{"formula": "trigonal Cu2UAs2", "sg": "P-3m1", "case": "(11-20) surface plane, thickness t = 6.0 Å", "xc": "PBEsol+SOC", "surface formation energy [J/m²]": 1.22}
{"formula": "trigonal Pd12TiZr3", "sg": "P-3m1", "xc": "optB88-vdW", "D(E) averaged from about 0.4 eV below to about 0.4 eV above EF [states/eV per atom]": 0.294}
{"formula": "tetragonal PtIrCaSi2", "sg": "P4/nmm", "case": "(100) surface plane, thickness t = 4.1 Å", "xc": "MVS", "computed E_gap [eV]": 0.00}
{"formula": "hexagonal Ni2Y2Te", "sg": "P-6m2", "xc": "DFT-PBEsol", "C33 [GPa]": 136.5, "C44 [GPa]": 28.89, "Poisson's ratio (Voigt–Reuss–Hill average)": 0.349, "polycrystalline longitudinal sound velocity [km s⁻¹]": 4.356, "polycrystalline shear wave velocity [km s⁻¹]": 2.098, "θD from the mean sound velocity [K]": 252.6}
{"formula": "pyrite-type ZnO2", "case": "(110) surface plane, thickness t = 6.9 Å", "xc": "hybrid DFT (HSE06)", "surface formation energy [J/m²]": 1.28}
{"formula": "UFe5Si3", "sg": "P4/mmm", "case": "As substituting for Si (8-fold site), 1 in 12", "xc": "DFT-PBEsol", "remark": "doubtful", "cell length a [angstrom]": 3.877, "lattice parameter c [angstrom]": 7.478, "⟨dNN⟩ (dopant site, 8-fold coordination) [angstrom]": 2.395, "change in average atomic volume [%]": 0.565}
{"formula": "CaAgF3", "sg": "R3c", "xc": "DFT-PBEsol", "cell volume per atom [Å^3/atom]": 15.4}
{"formula": "Ba6Ni5O15", "sg": "R32", "xc": "B3LYP", "computed widest gap in the density of states around EF [eV]": 2.615, "computed energy gap between occupied and unoccupied states [eV]": 2.615, "largest single-site spin moment (m_max) [μB]": 1.651}
{"formula": "orthorhombic Nb2CN", "sg": "Cmc21", "case": "(110) surface plane, thickness t = 4.1 Å", "xc": "PBEsol+DMFT", "computed E_gap [eV]": 0.00}
{"formula": "trigonal ScSiTe3", "sg": "P-31m", "case": "2D form, 1 layer thick", "xc": "r2SCAN+D3(BJ)", "energy of cleavage [J/m²]": 0.28}
{"formula": "tetragonal GaInPAs", "sg": "P-4m2", "case": "Ge_{P} defect (next to 4 In), on 1 of 8 sublattice sites", "xc": "DFT (r2SCAN)", "substitution energy [eV]": 1.48}
{"formula": "ZnHg2SSe2", "sg": "Cmc21", "xc": "N12", "cell volume per atom [Å^3/atom]": 25.6}
{"formula": "tetragonal Pd2Pt9Sb", "sg": "P4/mmm", "xc": "hybrid DFT (HSE06)", "D(E) averaged from about 0.4 eV below to about 0.4 eV above EF [states/eV per atom]": 0.838}
{"formula": "tetragonal BiCu2LaO2Se2", "sg": "P4mm", "case": "Sb_{Bi} defect, on 1 of 4 sublattice sites", "xc": "hybrid DFT (HSE06)", "remark": "doubtful: it includes the strain energy of another functional's geometry", "substitution energy [eV]": 0.21}
{"formula": "hexagonal Ga2Cu3Sc", "sg": "P63/mmc", "case": "(10-10) surface plane, thickness t = 3.6 Å", "xc": "DFT (r2SCAN)", "work function [eV]": 4.26}
{"formula": "tetragonal NbTaC2", "sg": "I41/amd", "xc": "PBEsol+DMFT", "largest screened d-shell local moment in the paramagnetic phase [μB]": 0.062, "largest instantaneous d-electron local moment [μB]": 1.651, "quasiparticle mass enhancement factor m*/mb": 1.034}
{"formula": "cubic Ni2SiO4", "sg": "Fd-3m", "case": "Pd_{Ni} defect, on 1 of 8 sublattice sites", "xc": "r2SCAN+rVV10", "substitution energy [eV]": 2.80}
{"formula": "monoclinic GaIn5N6", "sg": "P2", "case": "neutral H_{i} defect, simulation box of 24 atoms", "xc": "mBJ", "computed widest gap in the density of states around EF [eV]": 0.715, "computed energy gap between occupied and unoccupied states [eV]": 0.000}
{"formula": "tetragonal SnIn2ZnSr", "sg": "I4mm", "case": "(100) surface plane, thickness t = 7.1 Å", "xc": "hybrid DFT (HSE06)", "work function [eV]": 3.77}
{"formula": "monoclinic SnZnCu2Se3Te", "sg": "Cm", "xc": "SevenNet-0 (machine-learned potential)", "cell volume per atom [Å^3/atom]": 25.3}
{"formula": "triclinic B2TeSeS2", "sg": "P-1", "xc": "vdW-DF3-opt2", "remark": "doubtful: it includes the strain energy of another functional's geometry", "ΔH_mix relative to BSeS (P-1) and BTeS (P-1) [meV per atom]": 3.380}
{"formula": "CsHg2GaTe4", "sg": "I222", "case": "(001) surface, 14.1 Å film", "xc": "PBEsol+D3", "ionization potential (IP) [eV]": 5.24}
{"formula": "tetragonal Ru5CrSi4", "sg": "P4/mmm", "xc": "DFT (r2SCAN)", "remark": "not the ground state", "cell volume per atom [Å^3/atom]": 12.6}
{"formula": "trigonal Al2CuNi3Ti2", "sg": "P3m1", "xc": "DFT (LDA)", "D(E) averaged from about 0.4 eV below to about 0.4 eV above EF [states/eV per atom]": 0.622}
{"formula": "orthorhombic Cu3MgO4", "sg": "Cmmm", "xc": "DFT-PBEsol", "remark": "doubtful", "highest Γ-point phonon frequency of the simulation cell [cm^-1]": 567.1}
{"formula": "Ag3Ga2Al6", "sg": "R-3m", "case": "In substituting for Al (next to 9 Al and 3 Ga), 1 in 24", "xc": "DFT-PBEsol", "remark": "doubtful", "D(E) averaged from about 0.4 eV below to about 0.4 eV above EF [states/eV per atom]": 0.331}
{"formula": "rhombohedral TaS2H", "sg": "R3m", "xc": "DFT (LDA)", "remark": "without LO-TO splitting", "maximum zone-center phonon frequency (no LO-TO splitting) [cm^-1]": 1542}
{"formula": "hexagonal WSTe", "sg": "P-6m2", "case": "As_{Te} defect, on 1 of 8 sublattice sites", "xc": "HSE06+D3(BJ)", "computed energy gap between occupied and unoccupied states [eV]": 0.000}
{"formula": "hexagonal BiPd2", "sg": "P-62m", "xc": "optB88-vdW", "D(E) averaged from about 0.4 eV below to about 0.4 eV above EF [states/eV per atom]": 0.488}
{"formula": "tetragonal Sn3Ru4Sc", "sg": "I4/mmm", "case": "(100) surface plane, thickness t = 11.2 Å", "xc": "SOGGA", "D(E) averaged from about 0.2 eV below to about 0.2 eV above EF [states/eV per atom]": 0.665}
{"formula": "hexagonal Ag2Pd3Sr", "sg": "P6/mmm", "xc": "PBEsol+DMFT", "largest screened d-shell local moment in the paramagnetic phase [μB]": 0.011, "largest instantaneous d-electron local moment [μB]": 0.524, "quasiparticle mass enhancement factor m*/mb": 1.014}
{"formula": "tetragonal Zn3AuIr2", "sg": "P4/mmm", "case": "(110) surface plane, thickness t = 6.5 Å", "xc": "DFT (r2SCAN)", "surface formation energy [J/m²]": 1.60}